Formula, Space group, Method, E_f [eV per atom]
tetragonal Nb7Pt, I4/mmm, MACE-MPA-0 (machine-learned potential), -0.19
orthorhombic lanthanum silver oxysulfide, Cmme, LDA, -2.19
tetragonal Sr2CaAg, P4mm, SevenNet-0 (machine-learned potential), -0.16
tetragonal Al5P3As2, I-4m2, LDA, -0.54